Calculated properties

At the PET-MAD-S 1.6 (machine-learned potential) level, Cd₂SSe (Cm) shows an energy relative to the ordered Pm structure of 3.230 meV atom⁻¹.

According to GGA-PBEsol, AlGaAs₂ (Pmn2₁) has an energy relative to the ordered Pm structure of 0.090 meV atom⁻¹.

According to r2SCAN0, InAlAsSb (Ima2) (Cm order) (remark: doubtful: it includes the strain energy of another functional's geometry) has an energy relative to the ordered Pm structure of -1.996 meV atom⁻¹.

At the MACE-MPA-0 (machine-learned potential) level, ScAlB₂N₄ (P1) (P1 order with 67% unlike pairs) (remark: doubtful: the cells may differ in a second way, such as a distortion that only some of them made, so their differences needn't come from the stated change) shows an energy relative to the ordered Pm structure of -315.2 meV atom⁻¹.

At the PBE0+D3(BJ)-ATM level, SnGe₃C₄ (R3̄m) (remark: doubtful: it includes the strain energy of another functional's geometry) shows an energy relative to the ordered Pm structure of 25.08 meV atom⁻¹.

According to GGA-PBEsol, TaSbO5 (P1) (P1 order with 33% unlike pairs) has an energy relative to the ordered Pm structure of -17.07 meV atom⁻¹.

At the GGA-PBE level, MgZnO₂ (Cm) (Cm order) shows an energy relative to the ordered Pm structure of -2.957 meV atom⁻¹.

According to rev-vdW-DF2, W₂NbCN₂ (Cm) (Cm order with 67% unlike pairs) (remark: doubtful: it includes the strain energy of another functional's geometry) has an energy relative to the ordered Pm structure of 10.41 meV atom⁻¹.